DFT results

When Y4AlGe4 (space group C2/m) is calculated with r2SCAN meta-GGA, the elastic stiffness C44 is 73.4 GPa, the elastic stiffness C55 is 35.1 GPa, the elastic stiffness C66 is 59.5 GPa, the elastic stiffness C15 is -0.7 GPa, the elastic stiffness C25 is -1.7 GPa and the elastic stiffness C35 is 19.0 GPa.
We ran r2SCAN meta-GGA on Sc2PtAuGe2 (space group P3m1) and found that its elastic stiffness C11 is 215 GPa, its elastic stiffness C12 is 144 GPa, its elastic stiffness C13 is 69.8 GPa, its elastic stiffness C33 is 166 GPa, its elastic stiffness C44 is 63.8 GPa and its elastic stiffness C14 is 3.1 GPa.